Q: What does rVV10 give for WMo2S5Te [P3m1] (+1% biaxial strain in the (0001) plane)?
A: The lowest zone-centre optic mode frequency (negative when imaginary) is 21.81 cm-1.

Task: estimate the HISS result for AgZn$_{2}$InO$_{4}$ [I-42m, #121].
Answer: calculated min. direct gap 2.054 eV and reciprocal of the direction-averaged inverse hole effective mass 0.906 m_e

Q: What does LDA give for Sr2CuO2Cl [R-3m] (remark: doubtful)?
A: The reciprocal of the direction-averaged inverse hole effective mass is 7.030 m_e.

Task: estimate the rVV10 result for LaW$_{2}$Si$_{2}$C [P4/mmm, #123].
Answer: V/N 16.8 Å³ per atom

Q: What does PBEsol give for Cu$_{3}$AsS$_{4}$ [P-43m, #215] (+3% (111) biaxial strain, out-of-plane dimension fixed) (remark: without LO-TO splitting)?
A: The highest phonon wavenumber at q = 0 (without LO–TO splitting) is 302 cm-1.

Task: estimate the r2SCAN result for InGa$_{3}$As$_{2}$Sb$_{2}$ [Pm, #6].
Answer: cell length a 6.969 angstrom, length of lattice vector b 4.246 angstrom, unit-cell edge length c 7.340 angstrom, theoretical density 5.485 g/cc, avg. NN distance r$_{NN}$ 2.533 angstrom and conventional unit cell angle β 90.12 °

Q: What does PBEsol give for HfZrAl [P6$_{3}$/mmc, #194]?
A: The elastic stiffness c33 is 201.4 GPa, the elastic stiffness c44 is 63.55 GPa, the intraband plasma frequency ω$_{p}$ (isotropic average) is 4.015 eV, the basal-plane Drude plasma energy ħω_p is 3.604 eV, the intraband plasma energy for polarisation parallel to the c axis is 4.732 eV and the direction-averaged ρλ is 11.43 10⁻¹⁶ Ω m².

Q: What does LDA give for KGaPH [P3m1, #156]?
A: The Θ$_{D}$ (elastic) is 374.4 K.

Q: What does r2SCAN give for HgZn$_{4}$STe$_{4}$ [R3m, #160] (-0.5% axial strain in the [1-100] direction)?
A: The V/N is 27.9 Å³ per atom.

Q: What does r2SCAN give for Na2LaTlI6 [R3] (at 3 GPa)?
A: The volume change is -14.05 %.

Task: estimate the r2SCAN result for Cs$_{2}$GaF$_{5}$ [P4/mmm, #123] (remark: without LO-TO splitting).
Answer: highest phonon wavenumber at q = 0 (without LO–TO splitting) 508 cm-1

Task: estimate the rVV10 result for HfTe2 [P63mc] (-1% biaxial strain in the (0001) plane).
Answer: lowest zone-centre optic mode frequency (negative when imaginary) 16.59 cm-1